DFT results

isolated Sn atom on defective free-standing ML 1T-TiS2 (one V_S, upper S sublayer), at the minimum-energy position by r²SCAN+rVV10 -> z coordinate relative to the sheet's mid-plane -3.02 Å, q_Bader(Sn) 1.14 e, closest Sn–S distance 2.57 Å
single K atom on freestanding monolayer 1H-MoSe2 with one Mo and three adjacent Se atoms removed from the upper face, adsorbed from above by r²SCAN+rVV10 (remark: this method missed its lab check) -> z coordinate relative to the sheet's mid-plane 3.05 Å